Simulation summary

According to r2SCAN, monoclinic PtSnO$_{4}$ (P2/m, #10) has a ratio of bulk modulus to shear modulus of 2.43, a longitudinal elastic wave velocity (v$_{l}$) of 6.01 km s⁻¹, a transverse sound velocity of 3.10 km s⁻¹, a v$_{m}$ of 3.47 km s⁻¹, a Debye temp. of 458 K and a κ$_{L}$,min of 1.3 W/(m·K).
At the r2SCAN level, Ba2Cu5F14 (C2/c) shows a ratio of bulk modulus to shear modulus of 4.17, a longitudinal elastic wave velocity (v$_{l}$) of 3.99 km s⁻¹, a transverse sound velocity of 1.70 km s⁻¹, a v$_{m}$ of 1.92 km s⁻¹, a Debye temp. of 242 K and a κ$_{L}$,min of 0.74 W/(m·K).
According to r2SCAN, orthorhombic MgZr$_{3}$PdPt$_{2}$In$_{2}$ (Amm2, #38) (remark: metallic, and in good metals electrons carry most of the heat) has a ratio of bulk modulus to shear modulus of 2.59, a longitudinal elastic wave velocity (v$_{l}$) of 4.57 km s⁻¹, a transverse sound velocity of 2.31 km s⁻¹, a v$_{m}$ of 2.59 km s⁻¹, a Debye temp. of 287 K and a κ$_{L}$,min of 0.71 W/(m·K).
At the r2SCAN level, Ti4Rh3Pt2 (C2/m) (remark: metallic, and in good metals electrons carry most of the heat) shows a ratio of bulk modulus to shear modulus of 3.24, a longitudinal elastic wave velocity (v$_{l}$) of 5.03 km s⁻¹, a transverse sound velocity of 2.35 km s⁻¹, a v$_{m}$ of 2.65 km s⁻¹, a Debye temp. of 319 K and a κ$_{L}$,min of 0.89 W/(m·K).
According to r2SCAN, tetragonal Na$_{2}$PdH$_{4}$ (I4/mmm, #139) has a ratio of bulk modulus to shear modulus of 1.88, a longitudinal elastic wave velocity (v$_{l}$) of 3.77 km s⁻¹, a transverse sound velocity of 2.10 km s⁻¹, a v$_{m}$ of 2.34 km s⁻¹, a Debye temp. of 297 K and a κ$_{L}$,min of 0.81 W/(m·K).
According to r²SCAN+U, triclinic V$_{4}$O$_{5}$F$_{7}$ (P1, #1) has a ratio of bulk modulus to shear modulus of 0.70, a longitudinal elastic wave velocity (v$_{l}$) of 5.15 km s⁻¹, a transverse sound velocity of 3.61 km s⁻¹, a v$_{m}$ of 3.92 km s⁻¹, a Debye temp. of 505 K and a κ$_{L}$,min of 1.3 W/(m·K).
At the r²SCAN+rVV10 level, rhombohedral Ba$_{2}$IrGe (R3m, #160) (remark: metallic, and in good metals electrons carry most of the heat) shows a ratio of bulk modulus to shear modulus of 3.49, a longitudinal elastic wave velocity (v$_{l}$) of 2.24 km s⁻¹, a transverse sound velocity of 1.02 km s⁻¹, a v$_{m}$ of 1.15 km s⁻¹, a Debye temp. of 103 K and a κ$_{L}$,min of 0.22 W/(m·K).
At the r²SCAN+U level, double perovskite Sr$_{2}$ErMoO$_{6}$ shows a ratio of bulk modulus to shear modulus of 2.07, a longitudinal elastic wave velocity (v$_{l}$) of 6.17 km s⁻¹, a transverse sound velocity of 3.34 km s⁻¹, a v$_{m}$ of 3.73 km s⁻¹, a Debye temp. of 463 K and a κ$_{L}$,min of 1.2 W/(m·K).
At the r2SCAN level, tetragonal VMn$_{2}$Co$_{5}$ (I4/mmm, #139) (remark: metallic, and in good metals electrons carry most of the heat) shows a ratio of bulk modulus to shear modulus of 1.57, a longitudinal elastic wave velocity (v$_{l}$) of 6.19 km s⁻¹, a transverse sound velocity of 3.63 km s⁻¹, a v$_{m}$ of 4.03 km s⁻¹, a Debye temp. of 527 K and a κ$_{L}$,min of 1.4 W/(m·K).
According to r2SCAN, tetragonal SrZn$_{2}$P$_{2}$ (I4/mmm, #139) has a ratio of bulk modulus to shear modulus of 2.82, a longitudinal elastic wave velocity (v$_{l}$) of 4.47 km s⁻¹, a transverse sound velocity of 2.19 km s⁻¹, a v$_{m}$ of 2.46 km s⁻¹, a Debye temp. of 270 K and a κ$_{L}$,min of 0.67 W/(m·K).
According to r2SCAN, U2IrC2 (I4/mmm) (remark: metallic, and in good metals electrons carry most of the heat) has a ratio of bulk modulus to shear modulus of 2.99, a longitudinal elastic wave velocity (v$_{l}$) of 4.16 km s⁻¹, a transverse sound velocity of 2.00 km s⁻¹, a v$_{m}$ of 2.25 km s⁻¹, a Debye temp. of 270 K and a κ$_{L}$,min of 0.74 W/(m·K).
At the r2SCAN level, monoclinic Sc$_{3}$Ru$_{2}$Ga$_{4}$ (C2/m, #12) (remark: metallic, and in good metals electrons carry most of the heat) shows a ratio of bulk modulus to shear modulus of 1.92, a longitudinal elastic wave velocity (v$_{l}$) of 5.41 km s⁻¹, a transverse sound velocity of 3.00 km s⁻¹, a v$_{m}$ of 3.34 km s⁻¹, a Debye temp. of 387 K and a κ$_{L}$,min of 0.96 W/(m·K).